Simulation summary

| crystal | symmetry | system | method | remark | result |
|---|---|---|---|---|---|
| SnZnCs2Te4(100) slab | I-42m | thickness t = 9.0 Å | r2SCAN | - | EA 3.68 eV |
| In4Ir4Ba3 | I-42m | N(i)⁰, 33-site supercell, all Δμ = 0 relative to the elemental phases | HSE06 | doubtful: it includes the strain energy of another functional's geometry | ΔEf 0.72 eV |
| Hf2ZrTiGe4O16 | Pmm2 | - | r2SCAN | - | average volume per atom 10.7 Å^3/atom |
| Al3Pd4La2Si | P-4m2 | - | HISS | - | density of electronic states g(E) within roughly 0.4 eV on either side of the Fermi level 0.471 states/eV per atom |